DFT results

- VNb₄MgO₁₂ (space group P1), temperature: 300, mass of: Nb, mass: 180.9: Boltzmann equation in r2SCAN+U, with Nb's mass set to 180.9 (remark: without scattering by spins) b-axis κL at 300 K (r2SCAN+U, phonon BTE, one element's mass altered) 7.13 W/(m K), c-axis lattice thermal conductivity at 300 K from the Boltzmann transport equation in r2SCAN+U with the atomic mass of one element modified 4.78 W/(m K)
- RuBaO₄ (space group P2₁/c): r2SCAN mass per unit volume 4.85 g cm⁻³, ΔE vs. competing phases 2 meV atom⁻¹, energy of cohesion 5.09 eV/atom